Formula & Space group & Theory & Result \\
\hline
GdH$_2$Cl & R$\bar{3}$m & r2SCAN+rVV10 & d$_{NN}$(Gd–H) 2.17 Å; d$_{NN}$(Gd–Cl) 2.80 Å \\
KV$_2$TeO$_8$ & C2/m & DFT (r2SCAN) & d$_{NN}$(V–O) 1.61 Å; d$_{NN}$(Te–O) 1.98 Å; d$_{NN}$(K–O) 2.82 Å \\
Tl$_2$MnI$_2$Br$_4$ & C2/m & r2SCAN+U+rVV10 & d$_{NN}$(Mn–Br) 2.45 Å; d$_{NN}$(Mn–I) 2.95 Å; d$_{NN}$(Tl–Br) 3.41 Å \\
ZrVRu & Imma & DFT (r2SCAN) & d$_{NN}$(V–Ru) 2.56 Å; d$_{NN}$(Zr–Ru) 2.93 Å \\
FeH$_2$Br$_5$ & P2$_1$/m & r2SCAN+U+rVV10 & d$_{NN}$(H–Br) 1.43 Å; d$_{NN}$(Fe–Br) 2.29 Å \\
LaSc2Ni9 & R-3m & DFT (r2SCAN) & closest Ni–Ni contact distance 2.39 Å; d$_{NN}$(Sc–Ni) 2.79 Å; d$_{NN}$(La–Ni) 2.82 Å \\
Mg13Ga16 & I-43m & DFT (r2SCAN) & closest Ga–Ga contact distance 2.64 Å; d$_{NN}$(Mg–Ga) 2.88 Å \\
Li$_4$Cr$_3$Sn$_2$V$_3$O$_{16}$ & P1 & r2SCAN+U & d$_{NN}$(Li–O) 1.80 Å; d$_{NN}$(V–O) 1.85 Å; d$_{NN}$(Cr–O) 1.96 Å; d$_{NN}$(Sn–O) 2.03 Å \\
CsIn5Br6 & C2/m & r2SCAN+rVV10 & d$_{NN}$(In–Br) 3.05 Å; d$_{NN}$(Cs–Br) 3.44 Å \\
Pd$_2$VSe$_4$ & C2/m & DFT (r2SCAN) & d$_{NN}$(Pd–Se) 2.52 Å; d$_{NN}$(V–Se) 2.53 Å \\
Nb$_2$CuGa$_3$ & P6$_3$/mmc & DFT (r2SCAN) & d$_{NN}$(Cu–Ga) 2.49 Å; closest Ga–Ga contact distance 2.49 Å; closest Nb–Nb contact distance 2.89 Å \\
C9H8CuN4O3 & P-1 & r2SCAN+rVV10 & d$_{NN}$(O–H) 0.98 Å; d$_{NN}$(C–H) 1.08 Å; closest N–N contact distance 1.14 Å; d$_{NN}$(C–N) 1.15 Å; d$_{NN}$(C–O) 1.26 Å; closest C–C contact distance 1.38 Å \\